crystal; space group; system; functional; result
hexagonal Ca₃Sn; P6₃/mmc, No. 194; (0001) facet, 11.1 Å slab; r2SCAN meta-GGA; "mean distance to the nearest neighbour 3.364 Å; distance between the film's outermost nuclei 8.558 Å; shortest distance between two atoms 3.279 Å"
Fr2NiCl6; Fm-3m; (110) surface, 10.9 Å film; HSE06 hybrid DFT; "mean distance to the nearest neighbour 2.539 Å; distance between the film's outermost nuclei 10.39 Å; shortest distance between two atoms 2.206 Å"
orthorhombic Ti₅WRu₆; Immm, No. 71; (001) facet, 6.5 Å slab; r2SCAN meta-GGA; "mean distance to the nearest neighbour 2.602 Å; distance between the film's outermost nuclei 4.460 Å; shortest distance between two atoms 2.543 Å"
WCr3; -; (110) film, about 8 Å thick, with Mo for the outermost Cr; DFT (PBEsol); "mean distance to the nearest neighbour 2.517 Å; height between the outermost atoms 6.485 Å; distance from a replaced site to the nearest atom of the rest of the film 2.521 Å"
BiSbSe2Te; R3m; sheet, 1 layer; r2SCAN+D3(BJ); "mean distance to the nearest neighbour 2.896 Å; height between the outermost atoms 7.219 Å; lattice constant a 4.155 Å"
orthorhombic PdAu₂In₆; Immm, No. 71; (001) facet, 6.9 Å slab; r2SCAN meta-GGA; "mean distance to the nearest neighbour 2.801 Å; distance between the film's outermost nuclei 4.668 Å; shortest distance between two atoms 2.775 Å"
hexagonal NaGeSb; P6₃mc, No. 186; (101̄0) facet, 13.9 Å slab; DFT (PBEsol); "mean distance to the nearest neighbour 2.826 Å; distance between the film's outermost nuclei 13.48 Å; shortest distance between two atoms 2.649 Å"
trigonal TlSbTeO₆; P312, No. 149; (112̄0) facet, 5.3 Å slab; r2SCAN meta-GGA; "mean distance to the nearest neighbour 1.934 Å; distance between the film's outermost nuclei 5.168 Å; shortest distance between two atoms 1.793 Å"
tetragonal Hf₄VC₅; I4/mmm, No. 139; (110) facet, 9.1 Å slab; r2SCAN meta-GGA; "mean distance to the nearest neighbour 2.174 Å; distance between the film's outermost nuclei 6.990 Å; shortest distance between two atoms 1.925 Å"
monoclinic Ta₅Cu; C2/m, No. 12; (110) facet, 6.4 Å slab; r2SCAN meta-GGA; "mean distance to the nearest neighbour 2.696 Å; distance between the film's outermost nuclei 4.803 Å; shortest distance between two atoms 2.659 Å"
tetragonal WRu₃; I4/mmm, No. 139; (100) facet, 5.7 Å slab; r2SCAN meta-GGA; "mean distance to the nearest neighbour 2.597 Å; distance between the film's outermost nuclei 3.904 Å; shortest distance between two atoms 2.537 Å"
rhombohedral ordered In₀.₇₅Ga₀.₂₅N; R3̄m, No. 166; (112̄0) facet, 8.0 Å slab; r2SCAN meta-GGA; "mean distance to the nearest neighbour 2.179 Å; distance between the film's outermost nuclei 6.603 Å; shortest distance between two atoms 2.001 Å"